DFT results

rhombohedral AgCl (space group No. 160) by DFT (PBEsol) → a-axis length 4.178 Å, cell parameter along the c axis 40.48 Å
zinc-blende InSb (space group F-43m), Na substituting for In, 1 in 16 by DFT (r2SCAN) → a-axis length 6.564 Å, doped-site bond distance d_avg, averaged over the 4 nearest neighbours 2.913 Å, lattice volume change on a per-atom basis 0.329 %
cubic IrCrVSi (space group No. 216), In(Si) center, 12.5% In doping by DFT (r2SCAN) → a-axis length 5.890 Å, doped-site bond distance d_avg, averaged over the 8 nearest neighbours 2.640 Å, lattice volume change on a per-atom basis 2.283 %
tetragonal GaIr4Y2Ge3 (space group No. 115) by DFT (r2SCAN) → a-axis length 4.163 Å, cell parameter along the c axis 10.22 Å
rhombohedral SrBaSeTe (space group No. 160) by DFT (r2SCAN) → a-axis length 4.711 Å, cell parameter along the c axis 23.20 Å, density ρ 4.822 g/cc, mean NN distance 3.277 Å, closest atom–atom distance 3.224 Å
orthorhombic Y4As3Sb (space group No. 65) by DFT (r2SCAN) → a-axis length 8.388 Å, lattice parameter b 11.85 Å, cell parameter along the c axis 4.182 Å
chalcopyrite CdGeAs2 (space group I-42d), Mg substituting for Ge, 10% Mg by DFT (r2SCAN) → a-axis length 5.971 Å, cell parameter along the c axis 11.42 Å, doped-site bond distance d_avg, averaged over the 4 nearest neighbours 2.572 Å, lattice volume change on a per-atom basis 0.774 %
monoclinic ZnPt2Ge (space group No. 11) by DFT (r2SCAN) → a-axis length 5.475 Å, lattice parameter b 3.801 Å, cell parameter along the c axis 6.469 Å, density ρ 13.03 g/cc, mean NN distance 2.534 Å, mean interatomic distance between germanium and its 6 nearest neighbouring atoms 2.524 Å
monoclinic IrCoGeSi3 (space group No. 8) by DFT (r2SCAN) → a-axis length 6.575 Å, lattice parameter b 3.793 Å, cell parameter along the c axis 7.259 Å, density ρ 7.853 g/cc, mean NN distance 2.319 Å, mean interatomic distance between cobalt and its 8 nearest neighbouring atoms 2.317 Å
C15 Co2Nb (space group No. 227), Cd(Nb) center, sublattice concentration 1/8 by DFT (r2SCAN) → a-axis length 6.791 Å, doped-site bond distance d_avg, averaged over the 16 nearest neighbours 2.842 Å, lattice volume change on a per-atom basis 5.355 %
tetragonal AuVTi2 (space group No. 131), Mn(Ti) center, sublattice concentration 1/16 by DFT (r2SCAN) (remark: doubtful: the cells may be in different spin or electronic states, so their differences needn't come from the stated change) → a-axis length 5.015 Å, cell parameter along the c axis 4.979 Å, doped-site bond distance d_avg, averaged over the 14 nearest neighbours 2.890 Å, lattice volume change on a per-atom basis 0.387 %
orthorhombic SnZrSe4 (space group No. 31), Ta(Zr) center, sublattice concentration 1/4 by r²SCAN+D3(BJ) → a-axis length 3.764 Å, lattice parameter b 6.699 Å, doped-site bond distance d_avg, averaged over the 6 nearest neighbours 2.606 Å, lattice volume change on a per-atom basis -0.791 %
SrPtCuGa2 (space group P4/nmm), Zn substituting for Ga (5-fold site), 6.25% Zn by DFT (r2SCAN) → a-axis length 4.406 Å, cell parameter along the c axis 9.957 Å, doped-site bond distance d_avg, averaged over the 5 nearest neighbours 2.501 Å, lattice volume change on a per-atom basis -0.107 %
Al4Hf2NbC6 (space group R-3m), Pb substituting for Al (4-fold site), 1 in 16 by DFT (r2SCAN) → a-axis length 3.301 Å, cell parameter along the c axis 49.01 Å, doped-site bond distance d_avg, averaged over the 4 nearest neighbours 2.235 Å, lattice volume change on a per-atom basis 1.655 %
FeAl (space group Pm-3m), Hg substituting for Al, 12.5% Hg by DFT (r2SCAN) (remark: doubtful: the cells may be in different spin or electronic states, so their differences needn't come from the stated change) → a-axis length 2.966 Å, doped-site bond distance d_avg, averaged over the 8 nearest neighbours 2.678 Å, lattice volume change on a per-atom basis 12.83 %
ZrTeS4, Sb(Te) center in a sheet, sublattice concentration 1/6 by DFT (r2SCAN) → a-axis length 3.739 Å, lattice parameter b 6.576 Å, separation of the outermost nuclei along the surface normal 2.955 Å, doped-site bond distance d_avg, averaged over the 6 nearest neighbours 2.629 Å, relative change in area per atom -0.283 %
monoclinic Pb4MgS4Se (space group No. 8), Te(S) center (site 4 of 4), sublattice concentration 1/12 by DFT (r2SCAN) → a-axis length 7.239 Å, lattice parameter b 4.174 Å, cell parameter along the c axis 17.47 Å, doped-site bond distance d_avg, averaged over the 6 nearest neighbours 3.088 Å, lattice volume change on a per-atom basis 2.817 %
orthorhombic GeS (space group No. 38), Sb(Ge) center (4-fold site), sublattice concentration 1/12 by r²SCAN+rVV10 → a-axis length 3.626 Å, lattice parameter b 8.794 Å, cell parameter along the c axis 8.037 Å, doped-site bond distance d_avg, averaged over the 4 nearest neighbours 2.620 Å, lattice volume change on a per-atom basis 0.015 %
trigonal Co8WNb2Ta (space group No. 156), vanadium substituting for Nb (next to 12 Co, 1 Nb and 3 W), sublattice concentration 1/6 by DFT (r2SCAN) → a-axis length 4.682 Å, cell parameter along the c axis 7.653 Å, doped-site bond distance d_avg, averaged over the 16 nearest neighbours 2.736 Å, lattice volume change on a per-atom basis -0.845 %
tetragonal NbTiPb2O6 (space group No. 123) by DFT (r2SCAN) → a-axis length 4.003 Å, cell parameter along the c axis 7.993 Å
rhombohedral ZnCd3Se2Te2 (space group No. 160), P(Se) center (site 1 of 2), sublattice concentration 1/8 by DFT (r2SCAN) → a-axis length 4.374 Å, cell parameter along the c axis 43.45 Å, doped-site bond distance d_avg, averaged over the 4 nearest neighbours 2.496 Å, lattice volume change on a per-atom basis -1.072 %
orthorhombic Co8TiZr15 (space group No. 44) by DFT (r2SCAN) → a-axis length 8.853 Å, lattice parameter b 11.06 Å, cell parameter along the c axis 8.891 Å
LaCu2Ga3 (space group P6/mmm), Hg substituting for Ga, 1 in 18 by DFT (r2SCAN) → a-axis length 5.421 Å, cell parameter along the c axis 4.106 Å, doped-site bond distance d_avg, averaged over the 8 nearest neighbours 2.734 Å, lattice volume change on a per-atom basis 1.030 %
beta-NbBiO4, Ta(Nb) center (site 2 of 2), sublattice concentration 1/4 by DFT (r2SCAN) → a-axis length 5.552 Å, lattice parameter b 7.660 Å, cell parameter along the c axis 7.928 Å, doped-site bond distance d_avg, averaged over the 6 nearest neighbours 2.007 Å, lattice volume change on a per-atom basis -0.304 %